| Crystal | Symmetry | Theory | Remark | Energy of mixing ΔE_mix (reference states: Sr2Cd2P3 and Ca2Cd2P3, both in space group C2/m) [meV atom⁻¹] |
|---|---|---|---|---|
| Sr3CaCd4P6 | Cm | PBEsol+D3(BJ) | doubtful: it includes the strain energy of another functional's geometry | 8.844 |
| SrCa3Cd4P6 | Cm | HSE06 | - | -0.082 |